Simulation summary

[r²SCAN0] cubic CsSrCl₃: net spin moment = 0.00 μB per atom
[r²SCAN+rVV10] RbLa₂CuS₆ in No. 15: calculated density = 4.09 g/cm^3, energy relative to competing phases = 8 meV per atom, cohesive energy = 4.79 eV per atom
[r²SCAN+rVV10] RbOsCl₆ in No. 148: formation enthalpy = -1.16 eV per atom
[HSE06] KInSiS₄ in No. 82: calculated bandgap energy = 3.99 eV
[mBJ] Th₃Pt₃Sb₄ in No. 220: calculated offset of the smallest direct gap above Eg from the modified Becke–Johnson (mBJ) potential = 0.09 eV
[r²SCAN+rVV10] Li₂MnSe₂ in No. 166: formation enthalpy = -1.17 eV per atom
[r²SCAN+rVV10] Tl₂Pb₂Se₃ in No. 166, no spin: incompressibility = 35 GPa
[PBE] ScRhTe in F-43m: average volume per atom = 20.9 Å^3/atom
[PBE] Ta₅PtB₃ in No. 63: net spin moment = 0.00 μB per atom
[PBE] Er2MgGe2 in P4/mbm: formation enthalpy = -0.76 eV per atom
[PBE] Cs₃PO₄ in No. 59: net spin moment = 0.00 μB per atom
[r2SCAN] Na₂PdSn₂ in No. 88: calculated density = 5.72 g/cm^3, cohesive energy = 2.84 eV per atom, total density of states (TDOS) at EF = 0.334 per eV per atom
[r2SCAN] Cs₃OCl in No. 63: calculated bandgap energy = 1.51 eV
[r²SCAN+U] Ni9O10 in Pmmm: net spin moment = 0.00 μB per atom
[r2SCAN] GdPd₂Al in No. 62: formation enthalpy = -0.91 eV per atom
[r2SCAN] CuAlF₅ in No. 51: net spin moment = 0.00 μB per atom